Calculations on in-plane In diffusion at the Cu(111)/TiN(111) coincidence interface (Ti-terminated TiN) (matched at 4:3 surface cells, rotated by 30°, TiN strained by -2.4% and -2.4%) with RPBE (remark: the same calculation in r2SCAN missed its lab check; an idealized interface) yield a vacancy-mediated migration barrier of substitutional In on Cu sites along [-101], as an In–vacancy pair of 0.63 eV.